{"formula": "unsupported 6-cation-layer Hf0.5Zr0.5O2 (001) slab cleaved from the monoclinic P21/c phase", "case": "clean (1×2) slab, Hf planes alternating with Zr planes", "xc": "PBEsol on r2SCAN+rVV10 geometries", "remark": "not checked against measurements", "E_surf (mean of both faces) [J m⁻²]": 1.5, "E_rel (reference: bulk monoclinic P21/c) [meV per cation]": 416.5, "parent-crystal ΔE vs. bulk monoclinic (P21/c) [meV per cation]": 0.1, "absolute electrostatic potential energy difference between the vacuum regions on either side of the slab [eV]": 0.01}
{"formula": "unsupported 6-cation-layer ZrO2 (101) slab cleaved from the tetragonal P42/nmc phase", "case": "indices based on a 3.6 × 3.6 × 5.2 Å unit cell, bare surfaces", "xc": "r2SCAN on r2SCAN+rVV10 geometries", "remark": "not checked against measurements", "E_surf (mean of both faces) [J m⁻²]": 1.2, "E_rel (reference: bulk monoclinic P21/c) [meV per cation]": 373.1, "parent-crystal ΔE vs. bulk monoclinic (P21/c) [meV per cation]": 79.8, "absolute electrostatic potential energy difference between the vacuum regions on either side of the slab [eV]": 0.00}